At the r²SCAN+rVV10 level, Pb(111) bonded to IrO2(110) (rutile structure) (remark: this method failed its lab check) shows an interface separation energy of 1.81 J m⁻², an adhesion energy W_ad (capped at twice the metal's surface energy) of 0.93 J m⁻² and a contact angle θ of 0 degrees.

At the HSE06 level, the c-BN(110)/cubic C(110) heterointerface, lattice match 2 (remark: this method missed its lab check) shows an electron barrier from C into BN of -1.03 eV.

According to HSE06 with spin–orbit coupling, the SiGe (Ge fraction 0.875)/SiGe (Ge fraction 0.25) heterojunction (substrate: Si0.75Ge0.25(001)) has an electron barrier from Si0.125Ge0.875 into Si0.75Ge0.25 of -0.285 eV, a hole barrier from Si0.125Ge0.875 into Si0.75Ge0.25 of 0.651 eV, a theoretical band gap of Si0.125Ge0.875 of 0.654 eV and a theoretical band gap of Si0.75Ge0.25 of 1.020 eV.

According to r²SCAN with hybrid band edges, the a-Si0.8Ge0.2O2/4H-SiC interface (remark: a learned potential made the glass; this method failed a lab check: barrier for electrons) has a conduction band offset (Si0.8Ge0.2O2 minus 4H-SiC) of 2.288 eV.

At the r2SCAN level, the CuAl2/GaN(000-1) metal-semiconductor junction shows an interfacial energy of -0.94 J m⁻².

According to r²SCAN with HSE06 band edges, NiSi2 on Si(110), with segregated Be (remark: this method failed its lab check) has a Schottky barrier height for electrons of 0.50 eV and a Schottky barrier height for holes of 0.62 eV.

According to r²SCAN+rVV10, Co(0001) bonded to B-terminated VB2(0001) (aluminium diboride structure) (remark: this method failed its lab check) has an interface separation energy of 4.49 J m⁻², an adhesion energy W_ad (capped at twice the metal's surface energy) of 4.49 J m⁻² and a contact angle θ of 40 degrees.

At the r2SCAN level, the HfPd3/SiGe(100) metal-semiconductor junction shows an interfacial energy of 0.95 J m⁻².